With r2SCAN on r2SCAN+rVV10 geometries, we obtain for a cubic MgO (110) slab model (rock salt, Fm-3m, 10 cation layers, no substrate) (2×2 cell of area 50 Å², 2 O on each side replaced one-for-one with NH) (remark: not checked against measurements; sensitive to the arrangement of H) a magnitude of the difference between its faces' vacuum levels of 0.21 eV.
With ωB97M-V//ωB97X-D3(BJ), we obtain for gaseous ZrF2(OH)2 (name: difluorodihydroxozirconium) (remark: not checked against measurements; the ion is at best metastable; a dipole-bound anion wouldn't show in this basis) an adiabatic electron affinity of -0.13 eV.
Calculations on SiCl3OC(CH3)(CHC(CH3)(O)) on the Si-terminated PtSi(011) surface (b < a < c) with r2SCAN+rVV10//rev-vdW-DF2 (remark: the same calculation in rev-vdW-DF2 missed its lab check; a lower, chelated state may have been missed) yield an adsorption energy (negative if bound) of -2.96 eV and a formation energy (against CH4(g), H2O(g), SiH4(g), HCl(g) and H2(g)) of 0.07 eV.
With PBEsol on rescaled r2SCAN geometries (VASP), we obtain for an interstitial hydrogen atom at an extrinsic-type stacking fault lying in the (111) plane of cubic Si (Fd-3m) (charge state +1, relative to its most stable bulk site) (remark: not checked against measurements) a site energy (1.6 Å from the fault's middle, beside 2 Si) of 0.003 eV and a site energy (3.1 Å from the fault's middle, beside 2 Si) of -0.051 eV.
With r2SCAN+rVV10, we obtain for the reaction HfCl4 → HfCl4* (between the inhibitors) at a full inhibitor layer of trimethoxy(propyl)silane (bound by Si(nPr)(OMe)3 + H* → SiC5H13O2* + CH4O; 2.0 per nm²) on amorphous TiO2 with 4.1 OH/nm² (1.46 nm² supercell) (remark: not checked against measurements; one patch of a glass that a learned potential made) a reaction energy (from the separated reactants to the adsorbed products) of -1.96 eV.
With r2SCAN-D4//ωB97X-D3(BJ), we obtain for the product adduct in the gas-phase ligand-exchange reaction of SiF4 with AlH3 to give SiHF3 and AlH2F (spin singlet) (remark: not checked against measurements) an enthalpy at 298 K relative to the separated reactants of -85.3 kJ/mol.
Calculations on orthorhombic Mo2Ni6P3 (Pmmn) (DFT-r2SCAN optimised structure, a0 < c0 < b0) with DFT (PBEsol) yield a ballistic conductance per area (across the (001) plane) of 0.321 ×10¹⁵ S/m², a ballistic conductance per area (across the (100) plane) of 0.406 ×10¹⁵ S/m², a ballistic conductance per area (across the (010) plane) of 0.289 ×10¹⁵ S/m², a ballistic conductance per area (across the (110) plane) of 0.400 ×10¹⁵ S/m², a ballistic conductance per area (across the (101) plane) of 0.392 ×10¹⁵ S/m² and a ballistic conductance per area (across the (011) plane) of 0.321 ×10¹⁵ S/m².
Calculations on the oxidation of the Ge–Si bond in the SiGe cluster model Ge(SiH3)(OH)2-SiH3 by H2O2 in aqueous solution (3 further explicit waters, etchant at 1 mol/L, a second alternative to the lowest path found, multistep oxidation) with r2SCAN-D4/SMD//B3LYP-D4 (remark: this method missed its lab check; ωB97M-V's barriers for Ge and SiGe are far above those from measured etch rates) yield a Gibbs energy barrier at 25 °C (largest rise from the reactants or any minimum reached first) of 64.6 kJ/mol.
With r2SCAN ΔSCF on r2SCAN+rVV10 geometries, we obtain for a Si atom (in H7NSi3; bonded to 2 H and N, and to Ni of the surface) of reacted trisilylamine (split into H7NSi3 (on Ni and Si), H (on Si) and H (on Ni)) on pristine NiSi(010) in the Pnma setting with b as the smallest lattice parameter (adsorption density 0.89 nm⁻²) (remark: not checked against measurements; the thin slab distorts; the surface is metastable, as it has a lower form; other products may be lower) a core-level Si 2p3/2 binding-energy shift (relative to Si bonded to 3 H and N in gaseous SiH3(NSi2H6), after adding the adsorbate-free surface's work function) of -2.09 eV, an initial-state part of the Si 2p3/2 shift (relative to Si bonded to 3 H and N in gaseous SiH3(NSi2H6), after adding the adsorbate-free surface's work function) of 0.90 eV and a final-state (screening) part of the Si 2p3/2 shift (relative to Si bonded to 3 H and N in gaseous SiH3(NSi2H6), after adding the adsorbate-free surface's work function) of -2.99 eV.
Calculations on the reaction Ir(EtCp)(cod)* → Ir(cod)* + (EtCp)* on Ir(111) precovered with 5.0 O per nm² (1.61 nm² cell, cod: 1,5-cyclooctadiene) with harmonic transition-state theory on optB88-vdW//rev-vdW-DF2 (remark: the same calculation in rev-vdW-DF2 missed its lab check on clean surfaces' barriers; the saddle is mainly another motion than the bond's breaking; may be too fast, as any rise to the separated fragments isn't counted) yield a log10 of the forward rate constant in s⁻¹ (200 °C) of 3.4, a log10 of the forward rate constant in s⁻¹ (300 °C) of 5.1 and a log10 of the forward rate constant in s⁻¹ (400 °C) of 6.3.
Calculations on a C-for-Al substitution (C_Al) in alpha-Al2O3 (charge +2, spin 1/2, about C1 symmetry, nucleus: Al with 6 O at 1.86 to 2.02 Å, 2.02 Å from the atom with the most spin) with PBEsol on HSE06 geometries (remark: the isotropic part lacks core polarization) yield an isotropic ²⁷Al hyperfine coupling a of -11.0 MHz and an axial ²⁷Al hyperfine coupling b (A∥ = a + 2b) of 0.49 MHz.
Calculations on Ga–P bond cleavage in Ga(OH)2(H2O)-PH2 (a cluster model of GaP) by HF in aqueous solution (1 further explicit water, etchant at 1 mol/L, a path on which the metal first binds the new group) with ωB97M-V/SMD//B3LYP-D4 (remark: this method missed its lab check; the metal has fewer neighbors than in many solids, so may react far more easily than its film; the metal may hold too few waters; ωB97M-V's barriers on metals are below measured ones) yield a Gibbs energy barrier at 25 °C (largest rise from the reactants or any minimum reached first) of 69.9 kJ/mol and a log10 of the Eyring rate per bond in s⁻¹ (25 °C, 1 mol/L of etchant) of 0.6.
With B2GP-PLYP-D3(BJ)//ωB97X-D3(BJ), we obtain for the gas-phase dissociative ionization e⁻ + Si(OMe)3(O2CH) → Si(OMe)2(O2CH)⁺ + OCH3 + 2 e⁻ (remark: not checked against measurements) a thermochemical threshold energy at 0 K of 11.00 eV.
Calculations on gaseous As(SiH3)3 (name: tris(silyl)arsine) with r2SCAN-D4//ωB97X-D3(BJ) (remark: not checked against measurements) yield a vertical ionization energy of 9.22 eV, an adiabatic ionization energy of 8.06 eV, an adiabatic electron affinity of 0.22 eV and an anion vertical detachment energy of 1.62 eV.
With r2SCAN+rVV10, we obtain for single Sb atom on suspended 1H-MoS2 monolayer with a 21.8° 5-7 tilt grain boundary having S-S bonds (remark: not checked against measurements) a barrier to pass through the sheet from where it lands of 1.43 eV.
With scalar-relativistic CCSD(T), we obtain for the isolated neutral Ge–W diatomic system (lowest potential curve found, separated-atom asymptote set to zero) (remark: not checked against measurements; lacks spin-orbit coupling, which matters here; less sure, as one determinant describes the pair poorly) an interaction energy (1.3 Å apart) of 45.52 eV.
With r2SCAN+rVV10, we obtain for one W atom on free-standing graphene with a single C vacancy, at 6% biaxial tension (at the transition state for passing through) a distance from the sheet's mid-plane of 0.00 Å, a Bader charge of W of 1.43 e, a Hirshfeld moment of W of 1.77 μB, a net spin moment of 2 μB, a shortest W-C distance of 1.88 Å and a deformation energy of the sheet of 0.76 eV.
Calculations on tetragonal BaHg2Tl2 (P42/mnm) (structure optimized with r2SCAN) with r2SCAN with spin–orbit coupling + Boltzmann transport with a constant relaxation time (remark: the same calculation in r2SCAN missed its lab check on Hall coefficients for a constant mean free path; the mean Hall coefficient's sign depends on the scattering that is assumed) yield an ordinary weak-field Hall coefficient at 295 K (negative if electron-like) (field along a) of -3.08 ×10⁻¹⁰ m³/C, an ordinary weak-field Hall coefficient at 295 K (negative if electron-like) (field along c) of 11.0 ×10⁻¹⁰ m³/C and an ordinary weak-field Hall coefficient at 295 K (negative if electron-like) (averaged over directions) of 1.62 ×10⁻¹⁰ m³/C.
Calculations on the dissociation of adsorbed NH into adsorbed H and N on Ru(10-11) with optB88-vdW//rev-vdW-DF2 (remark: not checked against measurements) yield a reaction energy (each species adsorbed separately) of 0.03 eV.
With DFT (r2SCAN), we obtain for hexagonal GaN (P63mc) (hexagonal wurtzite, stretched by the same strain along both axes in (10-10), thickness unconstrained) (remark: past the first instability in r2SCAN) a mean in-plane true stress (at 14% biaxial strain) of 33.2 GPa, a mean in-plane true stress (at 16% biaxial strain) of 33.6 GPa, a mean in-plane true stress (at 18% biaxial strain) of 33.1 GPa and a mean in-plane true stress (at 20% biaxial strain) of 31.2 GPa.
With DFT (r2SCAN), we obtain for a N interstitial (N_i) in monoclinic HfO2 (P21/c) (lowest-energy structure taken separately for each charge) (remark: not checked against measurements) a relaxation volume (charge +1, Fermi level at the valence band top) of 2.5 Å³, a relaxation volume (charge +1, Fermi level at the conduction band bottom) of 3.4 Å³, a slope of the formation energy with tensile biaxial strain in the (001) plane (charge +1, Fermi level at the valence band top) of -91 meV/% and a slope of the formation energy with tensile strain under uniaxial stress along [100] (charge +1, Fermi level at the valence band top) of 1 meV/%.
Calculations on the fourth transition state in the aqueous cleavage of the Si-Si bond of SiH2(OH)-SiF3 (a cluster model of silicon) by HF2⁻ (3 further explicit waters, etchant at 1 mol/L, associative path; at this point: H transfer) with ωB97M-V/SMD//B3LYP-D4 yield an intrinsic atomic orbital charge on the central Si of 1.45 e and an intrinsic atomic orbital charge on the leaving Si of 1.30 e.
With hybrid DFT (HSE06), we obtain for a Si-for-Sb substitution (Si_Sb) in cubic AlSb (F-43m) (remark: not checked against measurements) a highest stable charge of 0.00 e and a lowest stable charge of -1 e.
Calculations on the adsorbed product of the step O-AlMe2* + O3 → O-AlMe(CH2-OOOH)* (earlier: AlMe3 monomer binds at O-H and loses Me as CH4) on low-cristobalite SiO2 (101) facet terminated by single silanols at 4.9/nm² (adsorption density 0.61 nm⁻²) with r2SCAN on r2SCAN+rVV10 geometries (remark: the product may have lower forms) yield a shift of the vacuum level by the adsorbate (relative to the adsorbate-free surface) of 0.03 eV.
Calculations on CH3NCHC(CH2)O(ads) → CH3NCC(CH2)O(ads) + H(ads) on Ni-terminated δ-Ni2Si(100) (axes b < a < c) with rev-vdW-DF2 (remark: not checked against measurements) yield a reaction energy (each species adsorbed separately) of 0.70 eV.
Calculations on the aqueous cleavage of the Si-F bond of Si(OH)3-F by HO2⁻ (keeping its O-O bond) (3 further explicit waters, etchant at 1 mol/L, associative path) with LC-ωPBE-D3(BJ)/SMD//B3LYP-D4 (remark: this method missed its lab check) yield a Gibbs energy of the reactant complex relative to the separated reactants (25 °C) of -18.2 kJ/mol, a Gibbs energy of the first transition state relative to the separated reactants (Si-O forms, 25 °C) of 16.1 kJ/mol, a Gibbs energy of the intermediate relative to the separated reactants (adduct, 25 °C) of -16.9 kJ/mol, a Gibbs energy of the second transition state relative to the separated reactants (Si-F breaks, 25 °C) of 11.8 kJ/mol and a Gibbs energy of the product complex relative to the separated reactants (25 °C) of -15.7 kJ/mol.
With DFT (r2SCAN), we obtain for a self-supporting film (orientation (110), thickness 0.68 nm) of tetragonal WSi2 (I4/mmm) (slab of 3 atomic layers, ordered Cl adlayer (5.6 atoms/nm²) on the top surface) (remark: this method missed its lab check on elements' work functions; magnetic here, unlike the bulk, perhaps spuriously) a work function (mean of the top and bottom faces) of 5.10 eV.
Calculations on the transition state of the gas-phase oxidative addition Ir(C2H4)Cp + H2O → IrH(C2H4)Cp(OH) (on the singlet surface) with ωB97X-D3(BJ) yield a O-H distance (breaking bond) of 1.37 Å, a O-H Mayer bond order (breaking bond) of 0.36, a Ir-O distance (forming bond) of 2.13 Å, a Ir-O Mayer bond order (forming bond) of 0.50, a Ir-H distance (forming bond) of 1.63 Å and a Ir-H Mayer bond order (forming bond) of 0.59.
With rev-vdW-DF2, we obtain for the surface reaction Ir(CH3C(O)CHC(CH2)O)(ads) → Ir(ads) + CH3C(O)CHC(CH2)O(ads) on IrAl(110), Al/Ir-terminated (remark: this method puts whole depositions too far uphill) a reaction energy (each species adsorbed separately) of 0.10 eV.
Calculations on the reaction N-SiH2Cl* + N2H4 → N-SiH2(NHNH2)* + HCl (co-reactant's ligand exchange; following N-H* + SiH2Cl2 → N-SiH2Cl* + HCl; the grafted Si is bonded to one NH of the surface) on β-Si3N4(0001), surface coverage 6.0 NH2 nm⁻² and 6.0 NH nm⁻² (1.50 nm² surface cell) with transition-state theory on r2SCAN+rVV10 (remark: this method missed its lab check on barriers; the products lie above the transition state) yield a log10 of the rate constant of crossing the barrier in s⁻¹ (from the adsorbed state, 300 °C) of 6.7 and a log10 of the rate constant of crossing the barrier in s⁻¹ (from the adsorbed state, 400 °C) of 7.3.
With optB88-vdW//rev-vdW-DF2, we obtain for AlH3(N(CH3)3) adsorbed on Al-terminated θ-CuAl2(001) precovered with 2.2 acac per nm² (1.83 nm² cell, acac: acetylacetonate) (remark: the same calculation in rev-vdW-DF2 missed its lab check on clean surfaces; the surface itself rearranges; the layer rearranges into a higher form than its reference, and a lower one may exist; the layer has a lower arrangement that the search missed) an adsorption energy (negative if bound) of -1.55 eV.
With transition-state theory on optB88-vdW//r2SCAN+rVV10, we obtain for the reaction SiH2(NEt2)2 → SiH(NEt2)2* + H* (SiH2(NEt2)2 = bis(diethylamino)silane) at a full inhibitor layer of (dimethylamino)trimethylsilane (bound by SiMe3(NMe2) → SiC5H14N* + ½ H2; 2.0 per nm²), less one molecule per cell, on W (110), bare (1.48 nm² slab cell, gas phase at 10 Pa) (remark: not checked against measurements; assumes that the H is carried off; with estimated vibrations) a log10 of the net rate per site in s⁻¹, ignoring competing reactions (150 °C) of 4.3, a log10 of the net rate per site in s⁻¹, ignoring competing reactions (250 °C) of 4.2 and a log10 of the net rate per site in s⁻¹, ignoring competing reactions (350 °C) of 4.2.